Relaxed structures from a DFT study of one impact of a neutral 50 eV Ar atom on α-cristobalite SiO2(101) with 4.9 F per nm²; incident along the normal, aimed at a point 0.1 Å from the highest Si atom, on a line that passes 0.72 Å from F 1.3 Å above the top and 0.10 Å from Si 0.1 Å below the top

They can include metastable forms, forms that only their symmetry keeps from distorting, and reference structures, such as a clean host or a free molecule. Many lattices were held, and may come from another functional. Learned potentials proposed many of the starting structures, and made any amorphous part.

A slab after an impact (8 F, 8 H, 88 O and 48 Si atoms), relaxed in r2SCAN with the first 40 atoms held:
152
Lattice="12.8567 0 0 -2.0524 12.6918 0 0 0 26.2" pbc="T T F"
H 7.08 2.814 2
H 3.353 5.987 2
H -0.375 9.16 2
H 8.755 12.333 2
H 1.73 0.184 2.474
H 10.859 3.357 2.474
H 7.132 6.53 2.474
H 3.405 9.703 2.474
O 5.86 1.102 3.332
O 2.133 4.275 3.332
O 11.262 7.448 3.332
O 7.535 10.621 3.332
Si 6.589 2.542 3.355
Si 2.862 5.715 3.355
Si -0.866 8.888 3.355
Si 8.264 12.061 3.355
Si 2.254 0.294 3.843
O 9.266 0.518 3.774
Si 11.383 3.467 3.843
O 5.539 3.691 3.774
Si 7.656 6.64 3.843
O 1.812 6.864 3.774
Si 3.929 9.813 3.843
O 10.941 10.037 3.774
O 0 2.816 3.898
O 9.129 5.989 3.898
O 5.402 9.162 3.898
O 1.675 12.335 3.898
Si 5.232 0.017 4.345
O 2.383 1.84 4.29
Si 1.505 3.19 4.345
O 11.512 5.013 4.29
Si 10.634 6.363 4.345
O 7.785 8.186 4.29
Si 6.907 9.536 4.345
O 4.058 11.358 4.29
O 7.806 2.577 4.414
O 4.078 5.75 4.414
O 0.351 8.923 4.414
O 9.48 12.096 4.414
Si 5.375 4.895 4.846
Si 10.776 11.241 4.832
Si 9.105 1.721 4.853
O 10.419 2.66 4.887
O 6.688 5.843 4.885
Si 1.649 8.065 4.855
O 2.961 9.024 4.882
O -0.763 12.18 4.886
O 1.624 3.777 5.828
O 5.255 0.619 5.868
O 10.712 6.971 5.857
O 6.971 10.151 5.863
O 5.15 4.3 6.334
O 1.44 7.503 6.349
O 10.47 10.654 6.302
O 8.859 1.144 6.357
O 9.545 5.103 7.199
O 5.925 8.2 7.21
O 2.03 11.406 7.213
Si 4.721 0.191 7.332
O 0.266 2.105 7.322
Si 1.022 3.555 7.315
Si 10.303 6.544 7.373
Si 6.57 9.675 7.354
O 0.057 4.781 7.596
O -0.183 10.076 7.564
Si -1.636 10.764 7.718
O 11.01 0.583 7.81
Si 9.523 1.205 7.832
O 7.328 3.748 7.775
Si 5.819 4.32 7.803
O 3.646 7.002 7.751
Si 2.101 7.496 7.826
O 3.653 1.229 7.945
O 9.222 7.638 7.943
O 5.434 10.688 7.979
Si 1.255 10.383 8.206
O -1.497 12.305 8.185
Si 12.525 0.968 8.277
Si 8.824 4.133 8.265
Si 5.146 7.235 8.253
O 5.974 0.144 8.39
O 9.6 2.712 8.41
O 2.286 3.462 8.353
O 5.906 5.823 8.391
O 2.127 9.042 8.393
O 7.794 9.732 8.408
O 11.462 6.53 8.469
O 8.59 0.274 8.835
Si 3.526 2.58 8.842
O 4.925 3.4 8.787
O 1.342 6.528 8.819
O 10.391 9.927 8.816
Si 5.231 12.033 8.813
Si 9.125 8.928 8.895
Si -0.081 5.691 9.06
O 1.028 11.121 9.64
O 8.822 4.935 9.68
O 5.213 7.962 9.703
O 12.562 1.492 9.797
F -0.09 4.211 9.831
O 3.315 2.167 10.402
O 9.014 8.548 10.47
O 4.928 11.606 10.499
O -0.251 6.363 10.644
O 7.505 3.368 11.248
Si 8.325 4.769 11.203
Si 4.721 7.877 11.226
Si 0.854 11.04 11.235
Si 12.149 1.557 11.336
O 3.752 9.188 11.443
O 3.921 6.513 11.482
O 7.303 5.944 11.645
O 11.438 0.137 11.655
O 11.124 2.752 11.673
O 0.391 9.572 11.679
Si 3.797 10.746 11.696
Si 3.997 2.409 11.845
O 7.264 11.335 11.84
O 2.359 11.382 11.82
O -0.13 12.153 11.849
O 5.497 1.77 11.855
Si 5.867 12.071 11.902
Si 9.543 8.753 11.986
O 7.984 0.951 12.08
O 1.744 5.135 12.069
Si 0.297 5.897 12.059
Si 6.982 2.236 12.241
O 4.116 3.973 12.239
O 9.551 4.774 12.248
O 11.021 8.197 12.245
O 0.587 1.696 12.294
O 5.943 8.083 12.264
Si 3.286 5.353 12.427
O 9.588 10.312 12.448
Si 8.731 11.654 12.489
Si 10.873 3.965 12.72
Si 7.154 7.116 12.749
Si -0.354 8.596 12.742
Si 1.762 0.74 12.837
O 3.13 1.586 12.935
O -0.725 4.933 12.889
O 8.506 7.957 12.936
O 4.793 11.298 12.851
O 0.505 7.26 12.951
F 7.035 2.715 13.737
F 3.474 5.784 13.935
F 8.482 12.115 13.972
F 10.531 3.344 14.133
F 6.773 6.508 14.148
F -0.473 9.358 14.123
F 1.389 0.212 14.277
